compound & system & functional & remark & result \\
\hline
clean Si(001)-2×1, strained by +1.5% in its plane & neutral C atom on Si's site, 2.44 nm² supercell & RPBE//r2SCAN+rVV10 & r2SCAN+rVV10 missed its lab check & E$_{seg}$ from layer 9 to layer 2, negative if favourable -0.42 eV \\
clean Si(001)-2×1, with its top layer of As & neutral N atom on Si's site, 2.36 nm² cell & rev-vdW-DF2//r2SCAN+rVV10 & r2SCAN+rVV10 missed its lab check; includes a rearrangement of the surface & segregation energy from layer 9 to layer 2, negative if favorable 0.10 eV; energy of the atom in the third layer under a dimer row relative to the ninth layer -0.72 eV; fourth-layer segregation energy between the dimer rows, referenced to the ninth layer, negative if favourable 0.21 eV; E$_{seg}$(9→4), site below a dimer row, negative = favourable -0.43 eV; segregation energy from layer 9 to layer 6, negative if favorable 0.02 eV \\